CaMg3Ti4O12 (space group Pm) / rigid-ion Morse (force field) (remark: doubtful: the cell and its end members may not have kept one structure) / mixing energy relative to CaTiO3 and MgTiO3 in the Pnma structure 18.02 meV per atom
Ca3MgTi4O12 (space group Pm) / DFT (PBEsol) (remark: doubtful: the cell and its end members may not have kept one structure) / mixing energy relative to CaTiO3 and MgTiO3 in the Pnma structure 13.49 meV per atom
CaMgTi2O6 (space group Pmn2_1) / rSCAN (remark: doubtful: it includes the strain energy of another functional's geometry) / mixing energy relative to CaTiO3 and MgTiO3 in the Pnma structure 24.18 meV per atom